According to r2SCAN, the (150) facet of RaTl (space group Cmcm) has a vacuum work function of 2.46 eV.

According to r2SCAN, Na$_{2}$Co$_{2}$PtTe$_{6}$ (space group P-31m) (remark: without spin-orbit coupling) has a calculated VBM–CBM gap of 0.26 eV.

According to HSE06+D3, COS (space group R3m) has a calculated VBM–CBM gap of 6.06 eV.

At the Boltzmann equation in PET-MAD, on a structure that the potential relaxed and DFT didn't level, La4Se3O7 (space group P-1) (temperature: 300) shows a κ$_{C}$/(κ$_{P}$ + κ$_{C}$) at 300 K (phonon BTE, ML potential) of 33.71 %, a fraction of the scattering of heat-carrying phonons arising from four-phonon (4ph) processes at 300 K in a Boltzmann transport calculation with a machine learning interatomic potential (MLIP) of 13.4 %, a MLIP-BTE mean free path Λ$_{50}$ at 50% thermal conductivity accumulation at 300 K of 6.0 nm, a MLIP lattice thermal conductivity in the a direction at 300 K from the phonon BTE of 1.51 W/m-K, a phononic thermal conductivity κ$_{ph}$ parallel to the crystallographic b axis at 300 K from the BTE with a machine learning potential (MLP) of 1.69 W/m-K and a c-axis phonon thermal conductivity κ$_{ph}$ at T = 300 K (Boltzmann transport equation, MLFF) of 0.72 W/m-K.

At the r2SCAN level, Pb5Bi4Sn2Te11Se2 (space group P-1) shows a calculated VBM–CBM gap of 0.71 eV.

At the r2SCAN level, the (210) facet of ZrNb$_{7}$ (space group P4/mmm) shows a surface energy of 2.18 J/m².

According to r2SCAN+rVV10, Na4CoGa3O8 (space group R-3m) has an incompressibility of 160 GPa.

According to r2SCAN, the (021) surface of HgCl2 (space group Pnnm) has a surface energy of 0.07 J/m².

According to r2SCAN+rVV10, the (221) facet of luzonite-type In$_{0.25}$Ga$_{0.75}$N (remark: may be polar) has a surface energy of 2.52 J/m².

At the r2SCAN+U level, stranskiite (CuZn$_{2}$(AsO$_{4}$)$_{2}$) shows a MFP above which phonons contribute half of κ$_{L}$ at 300 K from the Boltzmann transport equation with r²SCAN+U of 35.0 nm and a 4-phonon to total scattering rate ratio τ$_{4ph}$⁻¹/τ$_{tot}$⁻¹ for heat-carrying modes (phonon BTE, r2SCAN+U, 300 K) of 8.2 %.

According to spin-polarised G0W0@r2SCAN+U, CuPd$_{3}$O$_{4}$ (space group Pmna) (start: r²SCAN+U) has an energy of the lowest unoccupied d state above the CBM (G0W0 from r2SCAN+U) of 0.00 eV.

According to Boltzmann equation in the hybrid HSE06, Os$_{2}$GeP$_{2}$S (space group Pm) (temperature: 300) has a HSE06 lattice thermal conductivity κ$_{lat}$ at 300 K, averaged over x, y and z of 36.6 W/m-K, a κ$_{L}$ along the lowest-κ direction at 300 K (HSE06, BTE) of 32.19 W/m-K, a ratio of maximum to minimum directional lattice thermal conductivity at 300 K from the Boltzmann transport equation with HSE06 of 1.21, a mean relative phonon linewidth at 300 K (BTE, HSE06) of 0.45 % and a relative coherence contribution to the lattice thermal conductivity at 300 K (BTE, HSE06) of 0.19 %.